Simulation summary

Sr3InP3 in Cmce, No. 64
functional: r2SCAN+rVV10
C11: 79.1 GPa
C12: 40.2 GPa
C13: 26.9 GPa
C22: 58.4 GPa
C23: 44.2 GPa
C33: 91.3 GPa